* monoclinic hafnium dioxide, W–vacancy complex (W_Hf–V_O), charge -2, spin 1, on the O site with 3 Hf at a mean 2.08 Å, about C1 symmetry, nucleus: W with 4 O at 2.06 to 2.18 Å and 2 Hf at 2.75 to 2.77 Å, part of the defect and with the most spin: DD-PBE0 on HSE06 geometries (remark: the ground state is unsure) spin density integrated over the atom's Voronoi cell 1.285 electrons
* monoclinic zirconium oxide (space group P2_1/c), Ir incorporated on the Zr sublattice, charge 0, spin 1/2, about C1 symmetry, nucleus: Zr with 7 O at 2.05 to 2.26 Å, 3.2 Å from the atom with the most spin: r²SCAN on HSE06 geometries spin density integrated over the atom's Voronoi cell 0.003 electrons